DFT results

Sb8Te9 (R-3m) by r2SCAN+rVV10 -> four-phonon (4ph) share of scattering among the phonons responsible for heat transport at 300 K from the Peierls–Boltzmann equation in r2SCAN 10.8 %
Al₂Si₂O₇ (C2/c, No. 15) by r2SCAN -> maximum over directions of the r2SCAN lattice thermal conductivity (LTC) at 300 K 24.08 W/(m K)
NiRh₆Ga₅ (Immm, No. 71) by r2SCAN -> max. atomic moment 1.04 μ_B, magnetic polarization J 0.00 T, magnitude of the spin polarization at the Fermi level 0.00 %, energy change from FM to the most stable non-FM ordering -5 meV per magnetic atom
AgHf4N3 (R-3m) by r2SCAN -> bulk elastic modulus 198 GPa